Simulation summary

compound, case, functional, remark, TS Ti···Cl distance (bond cleavage) [Å], "ν‡ (magnitude of the imaginary frequency, fixed slab) [1/cm]", net atomic Bader charges summed over the adsorbate in the transition state [e], ZPVE correction to the forward barrier height [eV]
elementary reaction TiCl₄* → TiCl₃* + Cl* on the Si-terminated (111) surface of C54-phase TiSi₂ at a preadsorbed Ti coverage of 17.6 nm⁻², supercell area of 1.36 nm², rev-vdW-DF2, the program warned about an electronic state, 3.40, 76, -2.20, -0.01
Ti(NH)Cl₃(ads) → Ti(NH)Cl₂(ads) + Cl(ads) on TiN(100) with mixed N/Ti termination, -, rev-vdW-DF2, -, 3.85, 52, -1.15, -0.02
"dissociation step TiCl(a) → Ti(a) + Cl(a) on TiAl(110) (γ phase, Al termination)", -, rev-vdW-DF2, -, 3.87, 44, -0.31, -0.01